DFT results

We ran PET-OMat-S (machine-learned potential) on SnPbSTe [R3m] (remark: without LO-TO splitting) and found that its highest zone-center phonon frequency is 161 cm⁻¹.

When a neutral Ge-on-Si antisite (site 7 of 13) in GeSi13 [R3m] (Si-rich case, periodic cell with 42 atoms) is calculated with WC (remark: doubtful: it includes the strain energy of another functional's geometry), the formation energy is 0.0 eV.